Calculated properties

GaSb (space group No. 216), Si substituting for Sb at the Sb core of a 90° Shockley partial, Burgers vector 1/6⟨112⟩, line along ⟨110⟩, glide plane (111), core structure: glide set, with the double-period reconstruction, one defect per 17.3 Å of line by r²SCAN → distance from Si to its nearest atom (at the core, charge -1) 2.40 Å, Löwdin charge of Si (at the core, charge -1) 0.02 e, distance of its best site from the core's centre (charge -1) 1.3 Å, excess Voronoi volume of its best site in the clean core (charge -1) 5.1 %